Calculated properties

According to HSE06, CdInON in Pca21 has a magnetization M of 0.00 μB/atom.
At the r2SCAN level, orthorhombic Ir2Si in Pnma shows a magnetization M of 0.00 μB/atom.
At the r2SCAN level, rhombohedral Y2CH in R-3m shows a magnetization M of 0.11 μB/atom.
According to r2SCAN, orthorhombic GaNi2Nd2 in Immm (remark: 4f moments left out) has a magnetization M of 0.00 μB/atom.
According to r2SCAN, ZnIn in P63/mmc has a magnetization M of 0.00 μB/atom.
At the r2SCAN+rVV10 level, orthorhombic-I ZrO2 in Pbca shows a magnetization M of 0.00 μB/atom.
According to r2SCAN+D4, rhombohedral Sb4Te2Se in R-3m has a magnetization M of 0.00 μB/atom.
According to r2SCAN+rVV10, PdTeI2 in P-1 has a magnetization M of 0.00 μB/atom.
At the r2SCAN+rVV10 level, HP-Bi2O3 in P31c shows a magnetization M of 0.00 μB/atom.
According to r2SCAN, Sr2CaBN3 in P4/mmm has a magnetization M of 0.00 μB/atom.
At the r2SCAN level, tetragonal NiMg4Li3 in P4/mmm shows a magnetization M of 0.04 μB/atom.
At the r2SCAN level, orthorhombic ZnPtCa2 in Amm2 shows a magnetization M of 0.00 μB/atom.
At the r2SCAN level, Mn3Co4Al in P4/mmm shows a magnetization M of 1.50 μB/atom.
At the r2SCAN level, tetragonal Ga5CoHf in P4/mmm shows a magnetization M of 0.00 μB/atom.
According to r2SCAN+rVV10, orthorhombic ZnLaCa2 in Cmcm (remark: the magnetic order is undecided) has a magnetization M of 0.12 μB/atom.
According to r2SCAN, orthorhombic SiS in Pnma has a magnetization M of 0.00 μB/atom.
According to r2SCAN, monoclinic NbMgSmCaO6 in Pc (remark: 4f moments left out) has a magnetization M of 0.00 μB/atom.
According to r2SCAN+rVV10, triclinic Ga2CaSi2O8 in P-1 has a magnetization M of 0.00 μB/atom.
According to r2SCAN+rVV10, BeZnGe2As4 in I-42m has a magnetization M of 0.00 μB/atom.
At the HSE06 level, wurtzite-derived Mg2SbN3 shows a magnetization M of 0.00 μB/atom.
At the r2SCAN+rVV10 level, Co3Se4 in C2/m shows a magnetization M of 0.00 μB/atom.
At the LDA level, tetragonal InSb2Te in P4/mmm shows a magnetization M of 0.00 μB/atom.
According to r2SCAN, orthorhombic Al2Ca2O5 in Ima2 has a magnetization M of 0.00 μB/atom.
According to r2SCAN+rVV10, tetragonal Pd3Ge in I4/mcm has a magnetization M of 0.00 μB/atom.